Simulation summary

| Formula | Space group | System | Theory | Remark | Ionization potential [eV] |
|---|---|---|---|---|---|
| NaMgAs | P4/nmm | (001) surface, 7.2 Å film | DFT-PBE | - | 3.0 |
| WS2 | - | neutral W vacancy in a sheet, 36-atom cell | revPBE | - | 5.5 |
| Sn4TeS3Se4 | P3m1 | sheet, 2 layers | PBE+D3(BJ) | - | 5.8 |
| WMoSe4 | - | sheet | DFT-PBE | - | 5.2 |
| B1 lithium chloride(110) | - | 9.0 Å film | HSE06@PBE | - | 7.6 |
| ordered GaTe0.5Se0.5 | P3m1, no. 156 | two-dimensional crystal, 3 layers | r2SCAN+D3(BJ) | doubtful | 5.4 |
| PbCdTe2 | R3m | sheet, 2 layers | DFT (LDA) | doubtful | 5.0 |
| BeZnO2(11-20) | P3m1, no. 156 | 8.9 Å film | HSE06@PBE | - | 7.4 |
| B2NP(11-20) | R3m, no. 160 | 5.8 Å film | DFT-HSE06 | - | 5.9 |
| rubidium hexafluoroarsenate(11-20) | R-3, no. 148 | 3.8 Å film | DFT-r2SCAN | - | 9.7 |
| GaInO3 | R-3 | (0001) surface, 9.4 Å film | DFT-PBEsol | - | 6.4 |
| GeSiO4 | C2 | (001) surface, 6.3 Å film | DFT-PBE | - | 8.0 |
| lanthanum lutetium oxide(11-20) | P3m1, no. 156 | 5.6 Å film | DFT-PBE | - | 3.9 |
| InGaP2 | P3m1 | (11-20) surface, 4.0 Å film | HSE06@PBE | - | 6.1 |
| ordered ZnS0.5Se0.5(10-10) | P63mc, no. 186 | 13.4 Å film | DFT (LDA) | - | 5.6 |
| YNbO4 | P2/c | (001) surface, 10.6 Å film | HSE06@PBE | - | 8.4 |